Calculated properties

r2SCAN+rVV10 gives the band of the bend of OH bonded to Si (mixed with the Si-O stretch of OH bonded to Si; the 4th highest in wavenumber of 4 such; one mode per cell) at the reacting site after the step O-H* + Si(nPr)(OMe)3 → O-Si(nPr)(OMe)2* + MeOH on α-cristobalite SiO2(101) with 4.9 single silanols per nm² (1.6 nm² cell) (remark: not checked against measurements; the product may have lower forms) an out-of-plane IR intensity per cell of 5.2 km/mol.
HSE predicts that oxygen substituting for arsenic complexed with an aluminum vacancy defect (O_As–v_Al) in zinc-blende AlAs (#216) (in its lowest form at each charge) (remark: the spin is unsure; not checked against measurements) has a (0/1-) acceptor level above the valence band of 0.71 eV, a linear pressure coefficient of ε(0/-1) − E_VBM of -10 meV/GPa and a shift per unit pressure of the (0/-1) trap depth measured from the conduction band edge, EC − ET of -11 meV/GPa.
rev-vdW-DF2 gives SiHCl3 adsorbed on Co/Si-terminated CoSi(100) precovered with 20.5 Co per nm² (1.17 nm² cell) (remark: this method missed its lab check on clean surfaces; it may split as it lands; a pose with a barely broken bond is lower; an adsorbed state may be short-lived; it binds differently on the clean surface) an adsorption energy relative to that on the clean surface (positive = destabilized) of 0.51 eV.
r2SCAN + T-matrix and Boltzmann transport predicts that iron in an interstitial position (Fe_i) in rutile SnO2 (#136) (charge +2, 4 unpaired electrons, no free-carrier scattering, 1e20 defects/cm³, 300 K, relaxation-time approximation) (remark: this method missed its lab check on dopants that give free carriers; the defect's scattering is probably a little low; leaves out scattering by the defect's spin or reorientation) has a cut-off frequency below which phonon modes account for 50% of the lattice heat conduction of 2.3 THz and a phonon mean-free-path threshold below which 50% of heat conduction occurs of 98 nm.
r2SCAN+rVV10 predicts that the band of the C-H stretch of CH3 bonded to C (the higher in wavenumber of 2 such; one mode per cell) at the reacting site after the step O-H* + AlEt3 → O-AlEt2* + C2H6 on hydroxylated m-HfO2(-111) (2.3 terminal OH and 2.3 μ-OH per nm²) (1.3 nm² cell) (remark: such values missed their lab check in r2SCAN+rVV10; the product may have lower forms) has a harmonic frequency of 3027 cm⁻¹, a Morse-estimated fundamental ν01 of 2894 cm⁻¹ and a harmonic frequency of the deuterated isotopologue (D replacing H) of 2224 cm⁻¹.
HSE predicts that Bi on Si's site next to S on Si's site in diamond cubic Si (Fd-3m) (in its lowest form at each charge) has a P_min (q = 0), lowest principal value of the elastic dipole tensor Pij (P > 0 for expansion) of 4.4 eV, a second-largest principal component of the elastic dipole tensor for charge state 0 (positive if the defect expands the lattice) of 4.4 eV and an elastic dipole tensor, max. principal value (q = 0, > 0 for expansion) of 13.1 eV.
DD-PBE0 on HSE06 geometries gives gallium substituting for titanium complexed with hydrogen in an interstitial position (Ga_Ti–H_i) in rutile TiO2 (charge -1, spin 1/2, about C1 symmetry, nucleus: O with 3 Ti at 1.86 to 2.04 Å, 2.04 Å from the atom with the most spin) (remark: the sign means little, as η is near 1) a ¹⁷O nuclear quadrupole coupling e²Qq/h of 1.27 MHz.
LDA gives the tetragonal (P42/nmc) phase of HfO2 with cation-site La on 6.25% of cation sites and anion-site H on 3.12% of anion sites (stress-free, one quasi-random Hf30La2O62H2 cell) (remark: the same calculation in r2SCAN+rVV10 missed its lab check; the tetragonal cell is distorted, and is tetragonal only on average) a total energy difference with respect to the polar Pca2_1 polymorph of 49.5 meV per formula unit.
rev-vdW-DF2 predicts that the CHCCHCC/CoAl(110) adsorption system (Al/Co-terminated, 14.3 Al/nm² preadsorbed) (0.91 nm² cell) (remark: the surface itself rearranges) has an adsorption-induced work function change of 0.11 eV and a maximum harmonic vibrational wavenumber of the adsorbate of 2994 cm⁻¹.
HSE06 ΔSCF gives a Si atom (bonded to 1 F at 1.57 Å and 3 O at 1.62 to 1.64 Å; bonded to the added F; 3.8 Å into the amorphous SiO2 from the interface) at a Si dangling bond (backed by three O) with added F (charge 0; 4.0 Å into the amorphous SiO2 from the interface) in a stack of SiO2/Si(001) stack (structure 4) (remark: atoms' shifts narrowly missed their lab check; one small model of the interface; the frozen core made Si's shifts 12% too large in test molecules; includes this model's interface dipole) a Si 2p binding energy minus its mean over interior atoms of the silicon without the defect of 4.23 eV.
rev-vdW-DF2 predicts that the reaction MoCp(CO)2(NO)* → Mo(CO)2(NO)* + (Cp)* on Mo(110) precovered with 4.6 NH per nm² (1.75 nm² cell) (remark: this method missed its lab check on clean surfaces' barriers; the barrier may be far too high, as the path may not begin at the reactant's lowest pose; DFT didn't follow the whole path; the clean surface's value is doubtful) has a ΔΔE_TS (covered − clean, each vs. gas phase) of 0.61 eV.
r²SCAN predicts that hafnium substituting for aluminum complexed with hydrogen in an interstitial position (Hf_Al–H_i) in θ-Al2O3 (#12) (charge 0, Cs symmetry, local vibrational mode: the 2nd highest of 3) has a change in harmonic wavenumber upon deuteration at the defect's H site of -396.2 cm⁻¹, a harmonic H/D frequency ratio with the defect's H replaced by D of 1.366 and a change in harmonic vibrational frequency on ¹⁸O labelling of one ¹⁶O lying 2.18 Å from the H of the defect of -2.3 cm⁻¹.
r²SCAN gives oxygen substituting for phosphorus complexed with tin substituting for indium (O_P–Sn_In) in zinc-blende InP (charge 0, C3v symmetry, local vibrational mode: the highest of 2, 2-fold degenerate) a Δω_harm (¹⁶O → ¹⁸O at the defect O) of -21.7 cm⁻¹.
r²SCAN predicts that an extra Co atom in low-density amorphous SiO2 (charge 0, mean over cells' lowest sites) (remark: this method missed its lab check; the glass is a bond-switching model) has a nearest-neighbor distance of Co of 1.75 angstrom.
binary-encounter-Bethe (BEB) theory on G0W0 levels//ωB97X-D3(BJ) predicts that gaseous WCp(CO) (name: carbonyl(cyclopentadienyl)tungsten) (remark: not checked against measurements; a ground state's spin is unsure) has a σ_max (total electron-impact ionization) of 21.3 Å² and an incident electron energy at maximum ionization cross section of 71 eV.
RPBE on rescaled r2SCAN geometries gives He bound to the Al vacancy in Mo3Al (#223) (remark: not checked against measurements) a common logarithm of the vacancy content per matrix atom that puts half of the He in He–vacancy complexes at 100 °C of -37.1, a common logarithm of the vacancy content per matrix atom that puts half of the He in He–vacancy complexes at 400 °C of -20.7 and a common logarithm of the vacancy content per matrix atom that puts half of the He in He–vacancy complexes at 800 °C of -13.1.